DFT results

trigonal BaSrZn2Sn2 [P-3m1]
functional: PET-OMat-S (machine-learned potential)
volume per atom: 30 Å³ per atom

monoclinic V4InGa [C2/m]
functional: HSE06
min. optical phonon freq. at Γ (imag. as negative): 132.0 1/cm